| Compound | Symmetry | System | Theory | Remark | Result |
|---|---|---|---|---|---|
| 4H-SiC | P63mc | Si on C's site next to interstitial O, on the quasi-cubic site of C, net spin 0 μB at charge +2 and 1 μB at charge +1, in a metastable form at charge +2 | r²SCAN | one charge is never the lowest (negative U); such values missed their lab check | relaxation energy (charge +2, from the geometry of charge +1) 1.15 eV; Huang Rhys factor (charge +2, from the geometry of charge +1) 28; effective phonon energy (charge +2, along the +2/+1 configuration coordinate) 39 meV; relaxation energy (charge +1, from the geometry of charge +2) 1.07 eV; Huang Rhys factor (charge +1, from the geometry of charge +2) 27; effective phonon energy (charge +1, along the +2/+1 configuration coordinate) 38 meV |
| Pb single atom on a free-standing 1H-MoTe2 monolayer with a single O-for-Te substitution in the top Te layer | - | at the saddle point for penetration through the sheet | r²SCAN+rVV10 | the saddle is unconfirmed | height above the sheet's mid-plane -1.94 Å; Bader charge of Pb 0.29 e; shortest Pb-Te distance 2.66 Å; shortest Pb-Mo distance 2.93 Å; deformation energy of the sheet 6.62 eV |
| β-Si3N4(0001) covered with NH2 (6.0 nm⁻²) and NH (6.0 nm⁻²) | - | band of the Si-N stretch of NH bonded to Hf and Si (one mode per cell) at the reacting site after the step N-Hf(NH2)(NMe2)2* + NH3 → N-Hf(NH2)2(NMe2)* + HNMe2 (earlier: Hf(NMe2)4 binds at N-H and loses NMe2 as HNMe2, then NH3 replaces the grafted group's NMe2 with NH2, releasing HNMe2), 1.5 nm² surface cell | GGA-PBEsol | not checked against measurements; another conformer than in r2SCAN+rVV10; the product may have lower forms; rough, from few k-points | infrared intensity (per cell, summed over both in-plane directions) 43 km/mol |
| diamond (carbon) | - | C_i–As_C, most favourable atomic arrangement for each defect charge | DD-r²SCAN | - | relaxation volume (charge 0) 20.8 Å³; slope of the formation energy with tensile biaxial strain in the (001) plane (charge 0, minimum over orientations) -1303 meV/%; slope of the formation energy with tensile biaxial strain in the (001) plane (charge 0, maximum over orientations) -654 meV/%; slope of the formation energy with tensile strain under uniaxial stress along [110] (charge 0, minimum over orientations) -711 meV/%; slope of the formation energy with tensile strain under uniaxial stress along [110] (charge 0, maximum over orientations) -267 meV/% |
| O vacancy near the monoclinic-ZrO2(001)/amorphous-SiO2 interface | - | 4.6 Å from interface 2 in a-SiO2, coordinated by 2 Si | r²SCAN | one site in one model; not converged with the cell's size; the same calculation in HSE06 missed its lab check | effective correlation energy U (charge +1) -1.71 eV |
| the reaction (CH3)2NNH2* → CH3N(CH2)NH2* + H* on Ir(111) precovered with 1.9 (Cp) per nm² | - | 1.61 nm² cell | harmonic transition-state theory on RPBE//rev-vdW-DF2 | the layer has a lower arrangement that the search missed; may be too fast, as any rise to the separated fragments isn't counted | log10 of the forward rate constant in s⁻¹ (200 °C) 4.8; log10 of the forward rate constant in s⁻¹ (300 °C) 6.2; log10 of the forward rate constant in s⁻¹ (400 °C) 7.2 |
| monoclinic hafnium oxide | - | Sn_Hf–N_O, most favourable atomic arrangement for each defect charge | r²SCAN | not checked against measurements | lowest principal value of the elastic dipole (positive if it expands the crystal) (charge -1, Fermi level at the valence band top) -0.3 eV; middle principal value of the elastic dipole (positive if it expands the crystal) (charge -1, Fermi level at the valence band top) 4.8 eV; highest principal value of the elastic dipole (positive if it expands the crystal) (charge -1, Fermi level at the valence band top) 9.5 eV |
| 2H-aluminum nitride | - | N_i–B_Al, charge +1, spin 1, about Cs symmetry, nucleus: B with 4 N at 1.61 to 1.63 Å, part of the defect, 1.62 Å from the atom with the most spin | HSE | the ground state is unsure | quadrupole coupling eQVzz/h of ¹¹B 1.22 MHz; field-gradient asymmetry η 0.32; net spin on the atom (in its Voronoi cell) 0.052 electrons; net s spin on the atom (in its PAW sphere) 0.006 electrons; net p spin on the atom (in its PAW sphere) 0.035 electrons |
| V-substituted Si3Ge (P-4m2, 2.08% of Si atoms replaced, dopant density 7.5×10²⁰ cm⁻³) | - | ordered alloy, periodic neutral dopants, site beside 2 Si and 2 Ge, undoped r2SCAN lattice, site symmetry mm2, no SOC | HSE06 on r²SCAN geometries | not checked against measurements; another form is close in energy, and other methods may prefer it; one dopant per cell can't show mixed charge states | number of free carriers per dopant in the host's bands 0.00 |
| the reactant complex of the gas-phase ligand exchange BHCl2 + AlH3 → BH2Cl + AlH2Cl | - | singlet | PBE0-D3(BJ)//ωB97X-D3(BJ) | not checked against measurements | enthalpy at 298 K relative to the separated reactants -95.2 kJ/mol |
| a-SiO2 (4.1 F/nm²) | - | etch step (*O)2SiF2 + CH3F(g) → (*O)SiF3 + *OCH3 (CH3F breaking the Si-O back bond; once the site has reacted with 1 HF), at the Si atom initially bonded to two F (1.56, 1.57 Å) and two O (1.60, 1.60 Å), 1.60 Å bond cleaved, 1.45 nm² surface cell | HSE06-D3(BJ)//r²SCAN+rVV10 with a ωB97M-V cluster correction | r2SCAN+rVV10 missed its lab check on barriers; one patch of a glass that a learned potential made; one site of one small amorphous model; the surface is metastable, as it has a lower form | activation barrier (from the adsorbed state) 2.52 eV; transition-state energy (relative to the separated reactants) 2.23 eV; reverse barrier 2.65 eV; overall barrier (largest rise from any state to a later one) 2.52 eV |
| a-InGaZnO (In:Ga:Zn = 2:1:3) | - | O atom (neighbours Ga at 1.82 Å (which has 4 O), Zn at 1.96 Å (4 O), In at 2.12 Å (6 O)), no defects, quench #7, broadening = 1 eV, energy calibrated to expt. ZnO peak | r²SCAN with half a core hole | not checked against measurements; a learned potential made the glass | peak cross-section of the O K-edge absorption (1st of 4 peaks) 0.95 Mb; peak cross-section of the O K-edge absorption (2nd of 4 peaks) 1.20 Mb; peak cross-section of the O K-edge absorption (3rd of 4 peaks) 0.70 Mb; peak cross-section of the O K-edge absorption (4th of 4 peaks) 0.49 Mb |
| Si (Fd-3m) with Zn on 3.12% of the Si sites (1.5×10²¹ cm⁻³) | - | periodic array of neutral dopants, at the undoped r2SCAN lattice, no spin-orbit coupling | HSE06 on r²SCAN geometries | not checked against measurements; unreliable, as the coarse k-mesh may polarize the carriers falsely | spin splitting of the valence band edge (minority minus majority) 0.481 eV; spin splitting of the conduction band edge (minority minus majority) 0.040 eV |
| Fe(110) with one atom added on the surface | - | reaction Fe(CH3COO)2* → Fe(CH3COO)2(g) at the added Fe atom (originally bonded to 4 Fe), 1.44 nm² supercell | RPBE//r²SCAN+rVV10 | not checked against measurements; a state may be metastable; its electronic state is in doubt | desorption energy of the etch product 2.21 eV |
| otherwise H-covered Si(110) | - | band of the symmetric Sn-Cl stretch of Cl bonded to Sn (mixed with the motion of the slab's own bonds; 2 modes per cell) at the reacting site after the step SnCl4(g) → SnCl3* + Cl* (at two bonded surface atoms (bare Si and bare Si)), 1.3 nm² cell | rev-vdW-DF2 | the product may have lower forms | mean length of the stretching bonds 2.368 Å |
| dissociation of adsorbed RuF5 into adsorbed RuF4 and F on Al-precovered Ru(0001) (13.8 Al atoms per nm²) | - | supercell area of 1.02 nm² | r²SCAN+rVV10//rev-vdW-DF2 | the same calculation in rev-vdW-DF2 missed its lab check on clean surfaces' barriers; further bonds break past the saddle | energy of the transition state relative to the gas-phase reactant -7.20 eV; energy of the transition state less that on the clean surface, both relative to the gas -2.69 eV |